First-principles data

compound; space group; method; DOS within ~0.4 eV of E_F [states/eV per atom]
GaCuZr; Imm2; r2SCAN; 0.594